Computed values

Q: What does r²SCAN give for In3Cu5O4 [No. 8] (at 1.5 GPa)?
A: The computed band gap is 0.00 eV.

Task: estimate the PET-OMAD-S+D3(BJ) (machine-learned potential) result for Sr2BiTaO6 [No. 148] (+3% biaxial strain in the (0001) plane).
Answer: energy relative to the unstrained cell 22.95 meV/atom and mean in-plane stress, positive in tension 8.264 GPa

Task: estimate the HSE06+D3(BJ)-ATM result for Mg2CdZnO4 [No. 12] (-1% biaxial strain in the (100) plane).
Answer: computed smallest direct gap 3.070 eV

Task: estimate the GGA-PBE result for CoMn [No. 187].
Answer: density of states within about 0.2 eV of the Fermi level 1.298 states/eV per atom and mean Fermi velocity 3.159 10⁵ m/s

Q: What does PBE0 give for SiGe [Ama2] (+4.5% shear strain between [001] and [010])?
A: The computed smallest direct gap is 1.430 eV.

Q: What does GGA-PBEsol give for LaY5Al2O12 [No. 8] (+3.38% shear strain between [001] and [010])?
A: The energy relative to the unstrained cell is 2.627 meV/atom and the shear stress is 1.878 GPa.

Task: estimate the GGA-PBE result for MnSe [No. 119].
Answer: bulk modulus 49 GPa

Q: What does PBE+D3(BJ) give for Nb2Mo2S5Se3 [No. 156] (+2.4% biaxial strain in the (0001) plane)?
A: The volume is 19.6 Å³ per atom.

Q: What does MACE-MPA-0 (machine-learned potential) give for ordered Zr0.25Hf0.75O2 [No. 10]?
A: The lowest optical phonon at the zone centre (negative if imaginary) is 79.14 cm⁻¹.

Task: estimate the DFT-LDA result for BaSnO2 [No. 99].
Answer: bulk modulus 70 GPa

Q: What does GGA-PBEsol give for Sc2BiAlO6 [No. 187]?
A: The formation energy is -2.59 eV per atom.

Q: What does GGA-PBE give for Fe3Rh2Ge [Fd-3m]?
A: The lattice constant a is 11.14 Å.

Task: estimate the GFN1-xTB (tight binding) result for ordered Si0.75Sn0.25 [No. 156] (at 1.5 GPa).
Answer: volume 23.7 Å³ per atom

Task: estimate the GFN1-xTB (tight binding) result for W2S3Se [P3m1].
Answer: volume 17.4 Å³ per atom

Q: What does MACE-MPA-0 (machine-learned potential) give for Ti5CN4 [I4/m]?
A: The formation energy is -1.64 eV per atom.

Q: What does MACE-MPA-0 (machine-learned potential) give for Ba2LaCu2NbO8 [No. 123]?
A: The shear modulus (Hill average) is 59.28 GPa, the Young's modulus (Hill average) is 152.3 GPa, the elastic constant C11 is 269.6 GPa, the elastic constant C12 is 96.91 GPa, the elastic constant C13 is 65.58 GPa and the elastic constant C33 is 136.3 GPa.

Q: What does MACE-MPA-0 (machine-learned potential) give for ordered Zn0.5Cd0.5Se [No. 156] (+3.6% biaxial strain in the (0001) plane)?
A: The energy relative to the unstrained cell is 18.14 meV/atom and the mean in-plane stress, positive in tension is 2.878 GPa.

Q: What does rev-vdW-DF2 give for w-BN?
A: The shear modulus (Hill average) is 385.8 GPa, the Young's modulus (Hill average) is 863.7 GPa and the energy relative to the P63/mmc structure is 11.60 meV/atom.
Experiment gives BN (cubic, F-43m) a shear modulus of 405 GPa (polycrystal, 298 K, binderless sintered, grain size 2-12 um). Experiment gives BN (hexagonal, P63/mmc) a Young's modulus of 85.22 GPa (ceramic, 297 K, hot-pressed, 97% BN, parallel to molding pressure).

Task: estimate the GGA-PBEsol result for TaNbW2C4 [No. 10].
Answer: density of states within about 0.2 eV of the Fermi level 0.401 states/eV per atom

Task: estimate the GGA-PBEsol result for Ni2PI [No. 166].
Answer: volume 15.6 Å³ per atom

Task: estimate the PET-OMat-S (machine-learned potential) result for KLaO2 [R-3m] (on the lattice of KGdO2).
Answer: lowest optical phonon at the zone centre (negative if imaginary) 103.5 cm⁻¹

Task: estimate the GGA-PBEsol result for CeCrAsS [No. 129] (remark: doubtful).
Answer: density of states within about 0.2 eV of the Fermi level 0.686 states/eV per atom

Q: What does r²SCAN give for CO2 [Fm-3m]?
A: The density of states within about 0.2 eV of the Fermi level is 0.638 states/eV per atom, the mean Fermi velocity is 4.080 10⁵ m/s and the energy relative to the P41212 structure is 3408 meV/atom.

Task: estimate the SevenNet-0 (machine-learned potential) result for B20 RuGe [P213] (+2% biaxial strain in the (111) plane, other dimensions held).
Answer: energy relative to the unstrained cell 10.54 meV/atom and mean in-plane stress, positive in tension 5.820 GPa

Q: What does GFN1-xTB (tight binding) give for ordered In0.875Al0.125N [No. 6]?
A: The elastic Debye temperature is 296.6 K.

Q: What does MACE-MPA-0 (machine-learned potential) give for TaRu2Ag [No. 225]?
A: The lowest optical phonon at the zone centre (negative if imaginary) is 101.1 cm⁻¹.

Q: What does PET-OMat-S (machine-learned potential) give for Ti3HfCN3 [No. 38] (+2.25% biaxial strain in the (100) plane)?
A: The energy relative to the unstrained cell is 16.02 meV/atom and the mean in-plane stress, positive in tension is 10.84 GPa.

Q: What does PBE+U give for ScNiF5 [Cmcm]?
A: The computed gap between filled and empty bands at the mesh's k-points, which can be wider than the band gap (0 if under 0.1 eV) is 5.22 eV.

Q: What does PET-OMat-S (machine-learned potential) give for a 2D slab of Bi2SSeTe (-1.5% biaxial strain in its plane)?
A: The lowest optical phonon at the zone centre (negative if imaginary) is 40.46 cm⁻¹.

Task: estimate the GGA-PBE result for Na2Mn2AsSb [No. 99].
Answer: largest spin moment on one atom 3.379 μB

Task: estimate the GGA-PBE result for Hg2SnS2Te [No. 44] (remark: doubtful: it includes the strain energy of another functional's geometry).
Answer: formation energy -0.14 eV per atom

Q: What does GGA-PBEsol give for AlZrN2 [No. 164] (on the lattice of AlMoN2)?
A: The mean distance to the nearest neighbour is 2.043 Å and the mean distance from the Zr site to its 6 nearest neighbours is 2.221 Å.